{"compound": "Sn3C2Si3", "space_group": "P3m1", "method": "AM05", "volume [Å^3/atom]": 17.6}
{"compound": "Mn9Co2Pt", "space_group": "P-3m1", "method": "DFT (LDA)", "remark": "doubtful: it includes the strain energy of another functional's geometry", "formation energy from the elements [eV atom⁻¹]": -0.04}
{"compound": "Tl3YAc2Te6", "space_group": "C2/m", "system": "(010) biaxial strain, ε∥ = +2%, ε⊥ = 0", "method": "DFT-r2SCAN", "strain energy per atom [meV per atom]": 6.330, "avg. in-plane stress (+ = tension) [GPa]": 1.242}
{"compound": "InTa3", "space_group": "P4/mmm", "system": "-1.2% (100) biaxial strain", "method": "PET-MAD-S 1.6 (machine-learned potential)", "minimum optical phonon frequency ω_min at the Γ point (imaginary modes negative) [cm⁻¹]": 107.0}
{"compound": "CsLiSe", "space_group": "P-6m2", "method": "MACE-MPA-0 (machine-learned potential)", "G_Hill [GPa]": 11.94, "Young's modulus E in the Hill approximation [GPa]": 29.61, "single-crystal elastic constant C11 [GPa]": 41.56, "single-crystal elastic constant C12 [GPa]": 13.09, "single-crystal elastic constant C13 [GPa]": 5.29, "single-crystal elastic constant C33 [GPa]": 41.20}
{"compound": "MoRbSO6", "space_group": "P312", "method": "DFT-HSE06", "remark": "doubtful: it includes the strain energy of another functional's geometry", "formation energy from the elements [eV atom⁻¹]": -1.41}
{"compound": "Ta2Si (ditantalum silicide)", "space_group": "I4/mcm", "method": "DFT-PBEsol", "formation energy from the elements [eV atom⁻¹]": -0.60, "expt.": "formation enthalpy -30.7 kcal/mol (298 K)"}
{"compound": "Zn3MnTe4", "space_group": "P-42m", "method": "DFT-PBEsol", "volume [Å^3/atom]": 28.3}